We ran HSE06-D3(BJ)//r²SCAN+rVV10 on the ligand transfer F* + GeCl4 → Cl* + GeFCl3, which hands Cl to a top Hf atom (originally bonded to 5 F and 3 O) on fluorinated monoclinic HfO2(-111), with 18.3 F per nm² (1.31 nm² cell) (remark: not checked against measurements; the starting site has a lower form; the surface is metastable, as it has a lower form) and found that its ΔE_ads before reaction (negative if bound) is -0.60 eV, its reaction energy to the adsorbed products, referenced to the separated reactants, excluding desorption is 0.09 eV and its ΔE (separated reactants → separated products, most stable surface structure found) is 0.45 eV.